amorphous Ta2O5 with 4.7 OH per nm², reaction O-H* + HfCp(OMe)3 → O-Hf(OMe)3* + CpH (HfCp(OMe)3 = (cyclopentadienyl)trimethoxohafnium), 1.27 nm² cell; optB88-vdW//r2SCAN+rVV10 (remark: r2SCAN+rVV10 missed its lab check on barriers; one patch of a glass that a learned potential made; the slab has a lower form); transition-state level, with the zero of energy at the separated reactants: -1.44 eV
hydroxylated (101) surface of α-cristobalite SiO2 with 4.9 single silanol groups nm⁻², etch step (*NH)2(*O)SiF + HF(g) + H2O(g) → (*NH)(*O)SiF2···*NH2 + H2O(g) (HF adding across the Si-N back bond, with H2O as the proton's relay; NH in place of two of the site's O neighbours), 1.63 nm² cell; HSE06-D3(BJ)//r2SCAN+rVV10 (remark: r2SCAN+rVV10 missed its lab check on barriers; a better way to the gas may need less); largest cumulative energy rise from any state to a later one on the reaction and desorption pathway: 0.96 eV